In$_2$PBr [#31] was studied in DFT-PBEsol (remark: doubtful), where its ε(0) equals 24.3.
LaSi2NbO8 [I-4m2] was studied in DFT-PBE, where its ε(0) equals 20.3.
zircon-type ScAsO$_4$ was studied in DFT-PBEsol, where its ε(0) equals 13.2.
B1 RbF was studied in DFT-PBEsol, where its ε(0) equals 7.0. As measured, it has a static permittivity of 6.5 (NaCl structure, 300 K, 500 Hz to 20 MHz).
Ca$_2$Be$_4$AsP$_3$ [#8] was studied in DFT-PBE (remark: doubtful), where its ε(0) equals 15.7.
Li$_2$CdGeS$_4$ [#31] was studied in DFT-PBEsol, where its ε(0) equals 7.9.
Within DFT-PBEsol, ordered Sn$_{0.5}$Ge$_{0.5}$C [#8] is found to have an ε(0) of 12.4.
Within DFT-PBE, Sc$_3$In$_2$GaN$_6$ [#146] is found to have an ε(0) of 13.6.
Al$_3$BiO$_6$ [#146] was studied in DFT-PBEsol, where its ε(0) equals 21.1.